Simulation summary

When a Zn atom (neighbours O at 1.87, 1.98, 2.04 and 2.31 Å; nearest metal Zn at 2.77 Å; 2.53 Å from the defect) at interstitial H (charge +1; as a hydroxyl; nearest metals Ga at 2.3 Å, Zn at 2.5 Å, Zn at 2.6 Å, Ga at 2.6 Å and Zn at 2.8 Å) in a-InGaZnO$_4$ cooled at a rate of 270 × 10¹² K/s is calculated with HSE06 on r2SCAN geometries (remark: such values missed their lab check; a learned potential made the glass; includes a lasting rearrangement of the glass), the C_Q (e²qQ/h) of ⁶⁷Zn is 32.5 MHz and the EFG tensor asymmetry is 0.89.